First-principles data

crystal	symmetry	case	method	remark	result
Pd3AuZn4	P4/mmm	-	PBEsol	-	density of states within about 0.2 eV of the Fermi level 0.281 states/eV per atom
Ru2Ir3Co2	C2/m	-	r²SCAN	-	density of states within about 0.2 eV of the Fermi level 1.001 states/eV per atom; spin polarisation near the Fermi level -15.75 %; largest spin moment on one atom 1.978 μB
CaScPt2Ga2	P-3m1	(11-20) surface, 4.4 Å film	r²SCAN	-	density of states within about 0.2 eV of the Fermi level 0.746 states/eV per atom
MgYNi2Si2	P-3m1	-	r²SCAN+rVV10	-	density of states within about 0.2 eV of the Fermi level 0.476 states/eV per atom
Ta3Mo5	I4mm	(100) surface, 9.0 Å film	PBEsol	-	density of states within about 0.2 eV of the Fermi level 0.783 states/eV per atom
GaGe2Bi	I-42d	(110) surface, 8.5 Å film	PBEsol	-	density of states within about 0.2 eV of the Fermi level 0.221 states/eV per atom
RhCu5	R32	-	HSE06	-	density of states within about 0.2 eV of the Fermi level 0.299 states/eV per atom
C14 NbMn2	-	(10-10) surface, 12.4 Å film	HSE06	-	density of states within about 0.2 eV of the Fermi level 0.794 states/eV per atom
BaAg2InSn	Imm2	-	PBEsol	-	density of states within about 0.2 eV of the Fermi level 0.437 states/eV per atom; shear modulus (Hill average) 18.50 GPa; Young's modulus (Hill average) 49.87 GPa; Poisson's ratio (Hill average) 0.347; longitudinal speed of sound in a polycrystal 3.251 km/s; transverse speed of sound in a polycrystal 1.572 km/s
Y2GeAs	Cmcm	(010) surface, 11.1 Å film	LDA	-	density of states within about 0.2 eV of the Fermi level 0.492 states/eV per atom
Tm2Pd2In	P4/mbm	-	HSE06	-	density of states within about 0.2 eV of the Fermi level 0.491 states/eV per atom; spin polarisation near the Fermi level 3.45 %; largest spin moment on one atom 2.004 μB
Sr6InAl	I4/mmm	(100) surface, 5.7 Å film	PBEsol	doubtful	density of states within about 0.2 eV of the Fermi level 0.964 states/eV per atom